Simulation summary

DFT-HSE06 gives the (100) surface of La3Co (Pnma) (6.9 Å film) a density of electronic states g(E) within roughly 0.2 eV on either side of the Fermi level of 0.730 states/eV per atom.
HISS gives Pd₄Ni₂Ge₂Si(0 1 0) (Amm2) (16.3 Å thick) a density of electronic states g(E) within roughly 0.2 eV on either side of the Fermi level of 0.192 states/eV per atom.
DFT-PBEsol predicts that the (100) surface of RhPdAs (P4/nmm) (3.9 Å film) has a density of electronic states g(E) within roughly 0.2 eV on either side of the Fermi level of 0.474 states/eV per atom.
vdW-DF2 predicts that intermetallic SrY₂Ni₄Ga₂ (C2/m) has a density of electronic states g(E) within roughly 0.2 eV on either side of the Fermi level of 0.624 states/eV per atom.
DFT-PBEsol gives Cu₂SiTe₃(1 0 0) (Imm2) (6.3 Å thick) a density of electronic states g(E) within roughly 0.2 eV on either side of the Fermi level of 0.841 states/eV per atom.
DFT-PBEsol gives intermetallic PdAu₈(1 1 0) (I4/mmm) (12.2 Å thick) (remark: doubtful) a density of electronic states g(E) within roughly 0.2 eV on either side of the Fermi level of 0.264 states/eV per atom.
DFT-r2SCAN gives CsCl-type TmAu(1 1 0) (7.5 Å thick) (remark: doubtful: the cells may be in different spin or electronic states, so their differences needn't come from the stated change) a density of electronic states g(E) within roughly 0.2 eV on either side of the Fermi level of 1.882 states/eV per atom, a spin polarization ratio near the Fermi energy of -63.12 % and a largest single-site spin moment (m_max) of 1.515 Bohr magnetons.
DFT-PBEsol gives intermetallic ScIrSn(101̄0) (P6̄2m) (19.5 Å thick) a density of electronic states g(E) within roughly 0.2 eV on either side of the Fermi level of 0.560 states/eV per atom.
optB88-vdW predicts that intermetallic PtAuAg₂ (R3̄m) has a density of electronic states g(E) within roughly 0.2 eV on either side of the Fermi level of 0.342 states/eV per atom and a Fermi velocity averaged over the Fermi surface of 9.716 10⁵ m/s.
HISS gives the (101̄0) surface of zirconium palladium telluride (Zr₆PdTe₂) (P6̄2m) (13.3 Å thick) a density of electronic states g(E) within roughly 0.2 eV on either side of the Fermi level of 0.721 states/eV per atom.
OFR2 gives a (001) film of intermetallic HfZr₂Rh₃ (≈15-Å-thick layer with the outermost Rh substituted by Co, indices in the ordered crystal's lattice basis) a density of electronic states g(E) within roughly 0.2 eV on either side of the Fermi level of 0.575 states/eV per atom.
MVS predicts that the (1 0 0) surface of barium magnesium silicide (BaMg₂Si₂) (I4/mmm) (6.9 Å thick) has a density of electronic states g(E) within roughly 0.2 eV on either side of the Fermi level of 0.465 states/eV per atom.
DFT-HSE06 gives the (001) surface of NbV2Ga2 (C2/m) (14.5 Å film) (remark: doubtful: the cells may be in different spin or electronic states, so their differences needn't come from the stated change) a density of electronic states g(E) within roughly 0.2 eV on either side of the Fermi level of 0.467 states/eV per atom.
optB88-vdW predicts that inverse Heusler Fe₂CoSi(1 1 0) (F4̄3m) (3.9 Å thick) has a density of electronic states g(E) within roughly 0.2 eV on either side of the Fermi level of 0.989 states/eV per atom, a spin polarization ratio near the Fermi energy of -31.08 % and a largest single-site spin moment (m_max) of 2.614 Bohr magnetons.
BEEF-vdW gives intermetallic Ni₃Sn₄(0001) (R3̄m) (8.7 Å thick) a density of electronic states g(E) within roughly 0.2 eV on either side of the Fermi level of 0.621 states/eV per atom.
TM predicts that Zr₄CuSe₄S₄(0 0 1) (F4̄3m) (15.6 Å thick) has a density of electronic states g(E) within roughly 0.2 eV on either side of the Fermi level of 0.257 states/eV per atom.
MS-B86bl gives a (110) film of intermetallic NiAl₅ (approx. thickness 8 Å, Ti instead of the outermost Al) a density of electronic states g(E) within roughly 0.2 eV on either side of the Fermi level of 0.661 states/eV per atom, a spin polarization ratio near the Fermi energy of 3.00 % and a largest single-site spin moment (m_max) of 0.498 Bohr magnetons.
DFT-r2SCAN predicts that Ba₂GaAsP (Pmmn) has a density of electronic states g(E) within roughly 0.2 eV on either side of the Fermi level of 0.350 states/eV per atom.
HSE12 gives a (11-20) film of intermetallic Pt₂NiAg (approx. thickness 8 Å, Cu instead of the outermost Ag) a density of electronic states g(E) within roughly 0.2 eV on either side of the Fermi level of 0.218 states/eV per atom, a spin polarization ratio near the Fermi energy of -30.09 % and a largest single-site spin moment (m_max) of 1.533 Bohr magnetons.
HSE03 gives VNiGa (P63/mmc) a density of electronic states g(E) within roughly 0.2 eV on either side of the Fermi level of 0.712 states/eV per atom.
DFT-PBEsol gives the (112̄0) surface of hafnium sulfide (Hf₂S₃) (R3̄) (12.1 Å thick) a density of electronic states g(E) within roughly 0.2 eV on either side of the Fermi level of 0.345 states/eV per atom.
HSEsol+SOC predicts that a (010) film of intermetallic Hf₂ZrIn₃ (film thickness ca. 13 Å, Miller indices {110} in the underlying tetragonal lattice, Ga substitution at the outermost In positions) has a density of electronic states g(E) within roughly 0.2 eV on either side of the Fermi level of 0.541 states/eV per atom.
DFT-PBEsol predicts that intermetallic Ti₃Co₂Cu₃(101̄0) (P6̄2m) (11.2 Å thick) has a density of electronic states g(E) within roughly 0.2 eV on either side of the Fermi level of 0.892 states/eV per atom.
DFT-r2SCAN gives intermetallic RhCoAl₂(1 1 0) (Fm3̄m) (16.4 Å thick) a density of electronic states g(E) within roughly 0.2 eV on either side of the Fermi level of 0.361 states/eV per atom.
r2SCAN+SOC gives intermetallic Ta₂Pd₃(1 1 0) (I4/mmm) (7.9 Å thick) a density of electronic states g(E) within roughly 0.2 eV on either side of the Fermi level of 0.888 states/eV per atom.
DFT (LDA) gives a sheet of tantalum titanium tin selenide (TaTi₂Sn₂Se₁₀) (C2/m) (2L) (remark: doubtful: the cells may differ in a second way, such as a distortion that only some of them made, so their differences needn't come from the stated change) a density of electronic states g(E) within roughly 0.2 eV on either side of the Fermi level of 0.319 states/eV per atom.
r2SCAN+D3(BJ) predicts that Rb₂TcBr₂I₄ (C2/m) has a density of electronic states g(E) within roughly 0.2 eV on either side of the Fermi level of 1.282 states/eV per atom.
DFT (LDA) predicts that GaAl5 (P-6m2) (remark: doubtful) has a density of electronic states g(E) within roughly 0.2 eV on either side of the Fermi level of 0.374 states/eV per atom.
DFT-r2SCAN predicts that intermetallic V₅Mo₃(1 1 0) (P4/mmm) (6.4 Å thick) (remark: doubtful) has a density of electronic states g(E) within roughly 0.2 eV on either side of the Fermi level of 1.074 states/eV per atom.
HSE03 gives a sheet of intermetallic CuZnBi (Cmcm) (1L nanosheet) a density of electronic states g(E) within roughly 0.2 eV on either side of the Fermi level of 0.212 states/eV per atom.
GAM predicts that the (110) surface of Ag5Ga4 (I4/mmm) (7.0 Å film) has a density of electronic states g(E) within roughly 0.2 eV on either side of the Fermi level of 0.326 states/eV per atom.
DFT-PBEsol predicts that In5NAs3Sb (R3m) has a density of electronic states g(E) within roughly 0.2 eV on either side of the Fermi level of 0.101 states/eV per atom, a Voigt–Reuss–Hill shear modulus of 21.46 GPa, a Hill-averaged Young's modulus of 57.19 GPa, a C11 of 83.71 GPa, a C12 of 43.29 GPa and a C13 of 37.17 GPa.